With r2SCAN with half a core hole, we obtain for an O atom (neighbours Ga at 1.92 Å (which has 5 O), Zn at 1.97 Å (4 O), Zn at 2.06 Å (5 O), In at 2.18 Å (5 O)) in amorphous InGaZnO4 (defect-free, melt-quenched sample 8, broadened by 1 eV, energy scale aligned to the experimental peak of ZnO) (remark: not checked against measurements; a learned potential made the glass) an absolute height of the 1st of 3 peaks in the oxygen K-edge absorption spectrum of 1.32 Mb, a maximum cross-section σ_max of O K-edge absorption peak 2 of 3 of 0.74 Mb and an O K-edge NEXAFS cross section at the 3rd of 3 maxima of 0.52 Mb.